Computed values

| formula | symmetry | method | remark | energy of mixing ΔE$_{mix}$ (reference states: V$_4$Al$_5$ and Cr$_4$Al$_5$, both in space group I4/mmm) [meV atom⁻¹] |
|---|---|---|---|---|
| V2Cr2Al5 | Immm | DFT-PBEsol | doubtful: the cell and its end members may not have kept one structure | 5.589 |